{"compound": "intermetallic Ca2Pd4InSn", "space_group": "P-3m1", "system": "point defect V_Sn^{×}, supercell of 32 atoms", "method": "r2SCAN meta-GGA", "mean radial shift ⟨Δr⟩ of the defect's first neighbours (negative if inward) [Å]": 0.063, "maximum host-atom displacement [Å]": 0.130}
{"compound": "Ni7Al", "space_group": "I4/mmm", "system": "(100) surface, 8.7 Å film", "method": "GGA-PBEsol", "electronic DOS in a window of about ±0.2 eV centered on the Fermi energy [states/eV per atom]": 1.443, "spin polarization near the Fermi level [%]": -67.42, "largest on-site spin moment [Bohr magnetons]": 0.662}